Computed values

At the DFT (LDA) level, AgCu₂Al (#123) (remark: doubtful: it relaxed to a cell whose proportions differ from the given one's by over 8%) shows a heat of formation of -0.11 eV/atom.

According to optB86b-vdW, Ti₂C (#136) has a heat of formation of -0.71 eV/atom.

At the DFT-HSE06 level, ScHfW4 (F-43m) (remark: doubtful: it includes the strain energy of another functional's geometry) shows a heat of formation of -0.01 eV/atom.

According to SevenNet-0+D3(BJ) (machine-learned potential), LaBiAl₂O₆ (#44) has a heat of formation of -2.84 eV/atom.

At the DFT-HSE06 level, CSi₅ (#44) (remark: doubtful: it includes the strain energy of another functional's geometry) shows a heat of formation of 0.14 eV/atom.

According to DFT-PBEsol, LaAlTa₂O₈ (#65) has a heat of formation of -2.97 eV/atom.

According to PET-OMat-S (machine-learned potential), CoAuIn (#74) has a heat of formation of 0.01 eV/atom.

At the DFT-r2SCAN level, NaIrS2 (R-3m) shows a heat of formation of -0.87 eV/atom.